Simulation summary

1. SrMgGa$_4$ [P6/mmm]: SevenNet-0 (machine-learned potential) lowest optical-branch frequency at the BZ center (negative for an imaginary mode) 45.06 cm^-1
2. Hf3Cr2Mn7 [C2/m], neutral Hf vacancy (16-fold site), 36-atom cell: r²SCAN (remark: doubtful) D(E) averaged from about 0.4 eV below to about 0.4 eV above E$_F$ 0.823 states/eV per atom, spin polarization near the Fermi level -16.99 %
3. TeP$_2$O$_6$Cl$_2$ [P-3]: HSE06+D3 (remark: doubtful: two programs disagree under rev-vdW-DF2) hole effective mass m$_h$* harmonically averaged over directions 2.575 m₀
4. Au$_8$Ag [I4/mmm]: PBEsol ΔH$_f$ 0.0 eV per atom
5. SmVO$_3$ [Pnma], (001) slab, 8.1 Å slab: PBEsol mean nearest-neighbour distance 1.978 Å, distance between the top and bottom atomic planes of the slab 7.293 Å, shortest interatomic distance d$_{min}$ 1.774 Å
6. Zr$_5$In$_3$, (110) thin film, approximately 8 Å in thickness, {101}-oriented with respect to the parent tetragonal axes: PBEsol D(E) averaged from about 0.2 eV below to about 0.2 eV above E$_F$ 1.277 states/eV per atom
7. Nb$_2$Cu [I4/mcm], (101) slab, 3.8 Å slab: PBEsol workfunction 4.3 eV
8. CuAlSeTe [Cc], P substitutional on Te, substitution level 1/10: PBEsol substitutional energy 0.4 eV
9. MgPd$_6$Zn$_5$ [Cmmm], (010) slab, 6.1 Å slab: HSE06 (remark: doubtful: it includes the strain energy of another functional's geometry) specific surface energy 1.3 J m-2
10. TiPdNiAl [F-43m]: r²SCAN V/N 14 Å3/atom
11. Ag$_2$Au$_2$As$_3$PO$_8$ [Pm]: rev-vdW-DF2 alloy formation enthalpy from the Pm parent compounds AgAuP$_2$O$_4$ and AgAuAs$_2$O$_4$ 5.580 meV atom⁻¹
12. InAl$_3$Sb$_4$ [Cm], (010) slab, 8.9 Å slab: LDA calculated lowest direct band-gap energy E$_{dir}$ 1.209 eV